Simulation summary

We ran RPBE//rev-vdW-DF2 on hydrogen loss from adsorbed HCOOH (HCOOH* → COOH* + H*) on the Ir(111) slab carrying 1.9 preadsorbed C5H4Me groups per nm² (1.61 nm² cell) (remark: the clean surface's cell may differ in width) and found that its transition-state destabilisation relative to the clean surface, both energies referenced to the gas (positive = less stable) is 0.10 eV.
When the elementary step CH₃CH₂I* → CH₂CH₂I* + H* on PF₃-covered Ru(0001) with 2.9 preadsorbed PF₃ per nm² (1.02 nm² cell) is calculated with RPBE//rev-vdW-DF2 (remark: the clean surface's value is doubtful), the transition-state destabilisation relative to the clean surface, both energies referenced to the gas (positive = less stable) is 1.24 eV.
We ran rev-vdW-DF2 on MoI₄* + H* → MoI₃* + HI* at the Si-terminated (110) facet of Mo₃Si with 14.8 H per nm² already preadsorbed (1.35 nm² cell) (remark: this method missed its lab check on clean surfaces' barriers; the barrier may be far too high, as the path may not begin at the reactant's lowest pose; the layer rearranges into a higher form than its reference, and a lower one may exist; only an estimate, as no saddle converged) and found that its transition-state destabilisation relative to the clean surface, both energies referenced to the gas (positive = less stable) is 1.67 eV.
When the elementary step HCOOH* → COOH* + H* on (CH₃)₃CN-covered Mo(321) with 3.0 preadsorbed (CH₃)₃CN per nm² (1.67 nm² cell) is calculated with RPBE//rev-vdW-DF2 (remark: the layer has a lower arrangement that the search missed; counts from the reactant's rearranged layer; the search may have missed a lower arrangement of the layer; the clean surface's cell may differ in width), the transition-state destabilisation relative to the clean surface, both energies referenced to the gas (positive = less stable) is 0.84 eV.
When Si₃H₈* + F* → SiH₃SiH₂SiH₂* + HF* at the Si-terminated (101̄2) facet of NbSi₂ with 16.3 F per nm² already preadsorbed (1.53 nm² cell) is calculated with optB88-vdW//rev-vdW-DF2 (remark: the same calculation in rev-vdW-DF2 missed its lab check on clean surfaces' barriers; the layer has a lower arrangement that the search missed; the surface itself rearranges; the layer rearranges into a lower form than its reference; may include a further rebuilding of the surface; it binds differently on the clean surface; the clean surface's value is doubtful), the transition-state destabilisation relative to the clean surface, both energies referenced to the gas (positive = less stable) is 1.00 eV.
We ran optB88-vdW//rev-vdW-DF2 on the surface reaction Al(CH₃CH(CH₂)CH₃)3(a) → Al(CH₃CH(CH₂)CH₃)2(a) + CH₃CH(CH₂)CH₃(a) on Al/Ni-terminated NiAl(110) with a preadsorbed CH₂CHCH₂ density of 1.8 nm⁻² (1.64 nm² cell) (remark: the same calculation in rev-vdW-DF2 missed its lab check on clean surfaces' barriers; the barrier may be too high, as the path starts above the reactants' lowest state; the saddle has no imaginary mode on a rigid slab; the layer rearranges into a higher form than its reference, and a lower one may exist; the clean surface's value is doubtful) and found that its transition-state destabilisation relative to the clean surface, both energies referenced to the gas (positive = less stable) is 0.17 eV.
When the reaction Rh(acac)(cod)* → Rh(cod)* + acac* on Rh(211) precovered with 7.9 NH per nm² (1.78 nm² cell, acac: acetylacetonate, cod: 1,5-cyclooctadiene) is calculated with r2SCAN+rVV10//rev-vdW-DF2 (remark: the same calculation in rev-vdW-DF2 missed its lab check on clean surfaces' barriers; the clean surface was searched harder than the layer; the slab's lower magnetic state isn't used; it binds differently on the clean surface), the transition-state destabilisation relative to the clean surface, both energies referenced to the gas (positive = less stable) is 3.29 eV.
When the reaction Ru(acac)3* → Ru(CH3C(O)CC(CH3)O)(acac)2* + H* on Al-terminated RuAl(100) precovered with 22.3 Ru per nm² (1.61 nm² cell, acac: acetylacetonate) is calculated with rev-vdW-DF2 (remark: this method missed its lab check on clean surfaces' barriers; the search may have missed a lower arrangement of the layer; it binds differently on the clean surface), the transition-state destabilisation relative to the clean surface, both energies referenced to the gas (positive = less stable) is -4.73 eV.
When the reaction Ni(CH2CHCH2)2* → Ni(CH2CHCH2)(CH2CHCH)* + H* on Ni/Si-terminated NiSi(111) precovered with 1.7 CH2CHCH2 per nm² (1.16 nm² cell) is calculated with optB88-vdW//rev-vdW-DF2 (remark: the same calculation in rev-vdW-DF2 missed its lab check on clean surfaces' barriers; the layer rearranges into a higher form than its reference, and a lower one may exist; it binds differently on the clean surface), the transition-state destabilisation relative to the clean surface, both energies referenced to the gas (positive = less stable) is 0.67 eV.
When the reaction Si3H8* → SiH3SiHSiH3* + H* on Si-terminated tetragonal WSi2(112) precovered with 12.9 O per nm² (1.24 nm² cell) is calculated with rev-vdW-DF2 (remark: this method missed its lab check on clean surfaces' barriers; the surface itself rearranges; may include a further rebuilding of the surface; it binds differently on the clean surface), the transition-state destabilisation relative to the clean surface, both energies referenced to the gas (positive = less stable) is 0.66 eV.